DFT results

DFT (r2SCAN) gives TiCrSrO6 in P-1 a density of 3.74 g cm⁻³, an energy above the lowest-energy combination of other phases of 36 meV per atom and a cohesive energy of the solid of 5.78 eV atom⁻¹.